* W(C2H4)Cl5 adsorbed on W(110): rev-vdW-DF2 (remark: some starts fell apart, so it may be short-lived) shortest bond from adsorbate Cl to surface W 2.50 Å, longest W-C bond length within the adsorbate 2.17 Å, C-C bond length within the adsorbate 1.44 Å, longest W-Cl bond length within the adsorbate 2.80 Å